Au2InGa2 (P63/mmc) was studied in r²SCAN + SOC + Boltzmann transport (remark: the same calculation in r2SCAN missed its lab check), where its λa at 295 K, electron mean free path from (ρλ)_a/ρph,a equals 10.3 nm, its electron mean free path in the c direction at 295 K, as the ρλ product over the electron-phonon resistivity equals 8.63 nm, its current-weighted average electronic mean free path in the a direction at 295 K equals 11.0 nm and its c-axis electron mean free path at 295 K (current-weighted average) equals 9.87 nm.

Within r²SCAN + SOC + Boltzmann transport, tetragonal Ta3B2 (P4/mbm) (remark: the same calculation in r2SCAN missed its lab check) is found to have a λa at 295 K, electron mean free path from (ρλ)_a/ρph,a of 15.7 nm, an electron mean free path in the c direction at 295 K, as the ρλ product over the electron-phonon resistivity of 16.8 nm, a current-weighted average electronic mean free path in the a direction at 295 K of 17.1 nm and a c-axis electron mean free path at 295 K (current-weighted average) of 17.7 nm.

Within RPBE + Boltzmann transport, NaCl-type SnAs (remark: the same calculation in r2SCAN missed its lab check; the phonons aren't converged) is found to have a λ_mfp at 295 K, from ρλ/ρe-ph of 8.58 nm and a current-weighted mean electron scattering length λ_mfp at 295 K of 8.71 nm.

Zr4Al3 (P6/mmm) was studied in r²SCAN + SOC + Boltzmann transport (remark: the same calculation in r2SCAN missed its lab check), where its λa at 295 K, electron mean free path from (ρλ)_a/ρph,a equals 7.31 nm, its electron mean free path in the c direction at 295 K, as the ρλ product over the electron-phonon resistivity equals 8.18 nm, its current-weighted average electronic mean free path in the a direction at 295 K equals 8.33 nm and its c-axis electron mean free path at 295 K (current-weighted average) equals 8.69 nm.

Ru2Si (Pnma) was studied in r²SCAN + SOC + Boltzmann transport (remark: the same calculation in r2SCAN missed its lab check; the mean free path is too short for Boltzmann transport to be reliable), where its λa at 295 K, electron mean free path from (ρλ)_a/ρph,a equals 2.67 nm, its electron mean free path in the b direction at 295 K, as the ρλ product over the electron-phonon resistivity equals 3.46 nm, its electron mean free path in the c direction at 295 K, as the ρλ product over the electron-phonon resistivity equals 2.98 nm, its current-weighted average electronic mean free path in the a direction at 295 K equals 3.11 nm, its λe along b (current-weighted, T = 295 K) equals 4.07 nm and its c-axis electron mean free path at 295 K (current-weighted average) equals 3.42 nm.

hexagonal LuPdIn (P-62m) was studied in r²SCAN + SOC + Boltzmann transport (remark: the same calculation in r2SCAN missed its lab check), where its λa at 295 K, electron mean free path from (ρλ)_a/ρph,a equals 4.09 nm, its electron mean free path in the c direction at 295 K, as the ρλ product over the electron-phonon resistivity equals 3.53 nm, its current-weighted average electronic mean free path in the a direction at 295 K equals 5.38 nm and its c-axis electron mean free path at 295 K (current-weighted average) equals 4.16 nm.

Within PBEsol + Boltzmann transport, 4H-Ag (P6_3/mmc) is found to have a λa at 295 K, electron mean free path from (ρλ)_a/ρph,a of 46.0 nm, an electron mean free path in the c direction at 295 K, as the ρλ product over the electron-phonon resistivity of 50.3 nm, a current-weighted average electronic mean free path in the a direction at 295 K of 48.1 nm and a c-axis electron mean free path at 295 K (current-weighted average) of 51.3 nm.

Within r²SCAN + SOC + Boltzmann transport, C40 TaSi2 (remark: the same calculation in r2SCAN missed its lab check) is found to have a λa at 295 K, electron mean free path from (ρλ)_a/ρph,a of 4.94 nm, an electron mean free path in the c direction at 295 K, as the ρλ product over the electron-phonon resistivity of 9.77 nm, a current-weighted average electronic mean free path in the a direction at 295 K of 5.86 nm and a c-axis electron mean free path at 295 K (current-weighted average) of 13.1 nm.

L12 Cu3Au was studied in RPBE + Boltzmann transport (remark: the same calculation in r2SCAN missed its lab check), where its λ_mfp at 295 K, from ρλ/ρe-ph equals 28.1 nm and its current-weighted mean electron scattering length λ_mfp at 295 K equals 29.6 nm.

Within PBEsol + Boltzmann transport, LuSi (Cmcm) (remark: the same calculation in r2SCAN missed its lab check) is found to have a λa at 295 K, electron mean free path from (ρλ)_a/ρph,a of 9.05 nm, an electron mean free path in the b direction at 295 K, as the ρλ product over the electron-phonon resistivity of 9.99 nm, an electron mean free path in the c direction at 295 K, as the ρλ product over the electron-phonon resistivity of 7.98 nm, a current-weighted average electronic mean free path in the a direction at 295 K of 9.12 nm, a λe along b (current-weighted, T = 295 K) of 10.3 nm and a c-axis electron mean free path at 295 K (current-weighted average) of 8.68 nm.

Within PBEsol + Boltzmann transport, trigonal Ni2Ga3 (P-3m1) (remark: the same calculation in r2SCAN missed its lab check) is found to have a λa at 295 K, electron mean free path from (ρλ)_a/ρph,a of 17.8 nm, an electron mean free path in the c direction at 295 K, as the ρλ product over the electron-phonon resistivity of 19.2 nm, a current-weighted average electronic mean free path in the a direction at 295 K of 19.0 nm and a c-axis electron mean free path at 295 K (current-weighted average) of 20.7 nm.

Within r²SCAN + Boltzmann transport, RuSb (Pnma) (remark: this method missed its lab check; the mean free path is too short for Boltzmann transport to be reliable) is found to have a λa at 295 K, electron mean free path from (ρλ)_a/ρph,a of 1.55 nm, an electron mean free path in the b direction at 295 K, as the ρλ product over the electron-phonon resistivity of 2.60 nm, an electron mean free path in the c direction at 295 K, as the ρλ product over the electron-phonon resistivity of 1.98 nm, a current-weighted average electronic mean free path in the a direction at 295 K of 1.95 nm, a λe along b (current-weighted, T = 295 K) of 3.05 nm and a c-axis electron mean free path at 295 K (current-weighted average) of 2.28 nm.

trigonal Cu2Al3 (P-3m1) was studied in PBEsol + Boltzmann transport (remark: the same calculation in r2SCAN missed its lab check), where its λa at 295 K, electron mean free path from (ρλ)_a/ρph,a equals 18.7 nm, its electron mean free path in the c direction at 295 K, as the ρλ product over the electron-phonon resistivity equals 17.0 nm, its current-weighted average electronic mean free path in the a direction at 295 K equals 20.1 nm and its c-axis electron mean free path at 295 K (current-weighted average) equals 19.1 nm.

B2 ScAg (Pm-3m) was studied in r²SCAN + SOC + Boltzmann transport (remark: the same calculation in r2SCAN missed its lab check), where its λ_mfp at 295 K, from ρλ/ρe-ph equals 4.93 nm and its current-weighted mean electron scattering length λ_mfp at 295 K equals 5.06 nm.

γ-TiAl (P4/mmm) was studied in PBEsol + Boltzmann transport (remark: the same calculation in r2SCAN missed its lab check), where its λa at 295 K, electron mean free path from (ρλ)_a/ρph,a equals 5.03 nm, its electron mean free path in the c direction at 295 K, as the ρλ product over the electron-phonon resistivity equals 3.50 nm, its current-weighted average electronic mean free path in the a direction at 295 K equals 5.48 nm and its c-axis electron mean free path at 295 K (current-weighted average) equals 5.12 nm.

Within RPBE + Boltzmann transport, yuanjiangite (AuSn) (remark: the same calculation in r2SCAN missed its lab check) is found to have a λa at 295 K, electron mean free path from (ρλ)_a/ρph,a of 9.11 nm, an electron mean free path in the c direction at 295 K, as the ρλ product over the electron-phonon resistivity of 7.62 nm, a current-weighted average electronic mean free path in the a direction at 295 K of 9.18 nm and a c-axis electron mean free path at 295 K (current-weighted average) of 8.76 nm.

Within r²SCAN + Boltzmann transport, CrB-type CaSi (remark: this method missed its lab check) is found to have a λa at 295 K, electron mean free path from (ρλ)_a/ρph,a of 7.87 nm, an electron mean free path in the b direction at 295 K, as the ρλ product over the electron-phonon resistivity of 8.04 nm, an electron mean free path in the c direction at 295 K, as the ρλ product over the electron-phonon resistivity of 9.26 nm, a current-weighted average electronic mean free path in the a direction at 295 K of 8.95 nm, a λe along b (current-weighted, T = 295 K) of 9.61 nm and a c-axis electron mean free path at 295 K (current-weighted average) of 10.5 nm.